| Crystal | Symmetry | System | Functional | Remark | Result |
|---|---|---|---|---|---|
| TaMo3 | Cmmm, orthorhombic | - | PBE | - | volume 16.3 Å³ per atom |
| ZrTiTe4 | P-3m1, trigonal | - | r2SCAN+rVV10 | - | density of states within about 0.2 eV of the Fermi level 0.346 states/eV per atom |
| CdZn5S3Se3 | Cm, monoclinic | -1.5% biaxial strain in the (001) plane, other dimensions held | PBE | - | hole mass (harmonic mean over directions) 0.347 m_e |
| W2Se3Te | Imm2 | -3.6% biaxial strain in the (010) plane | PBE+D3(BJ) | - | hole mass (harmonic mean over directions) 0.869 m_e; energy relative to the unstrained cell 39.21 meV/atom; mean in-plane stress, positive in tension -8.775 GPa |
| Mg3SSe2 | Imm2 | - | LDA | - | hole mass (harmonic mean over directions) 0.904 m_e; shear modulus (Hill average) 17.51 GPa; Young's modulus (Hill average) 47.22 GPa; Poisson's ratio (Hill average) 0.349; longitudinal speed of sound in a polycrystal 5.058 km/s |
| NaBaZrBiO6 | P4/nmm, tetragonal | - | PBE | doubtful | mean electron mass 0.38 electron masses |
| ZrTiSi4 | Amm2, orthorhombic | - | LDA | - | density of states within about 0.2 eV of the Fermi level 0.225 states/eV per atom |
| GeSiO4 | Cc, monoclinic | +2% biaxial strain in the (100) plane, other dimensions held | PBEsol | - | mean electron mass 0.54 electron masses |
| AlCo | R-3m, rhombohedral | - | PBEsol | - | net moment 0.30 μB per atom |
| zinc-blende ZnS | - | -1% biaxial strain in the (001) plane | Stillinger-Weber (force field) | - | lowest optical phonon at the zone centre (negative if imaginary) 474.8 cm⁻¹ |
| HfSTe | - | atomically thin sheet, +1% biaxial strain in its plane | MACE-MPA-0 (machine-learned potential) | without LO-TO splitting | top optical phonon 256 cm⁻¹ |
| Zn2TeSe | P-4m2 | +1% biaxial strain in the (100) plane, other dimensions held | Stillinger-Weber (force field) | - | energy relative to the unstrained cell 2.650 meV/atom; mean in-plane stress, positive in tension 1.614 GPa |